Simulation summary

rutile (O₂Ti) was studied in GFN1-xTB (tight binding), where its bulk modulus equals 146 GPa. In experiments on it, the bulk modulus is 222 GPa (rutile, 298 K).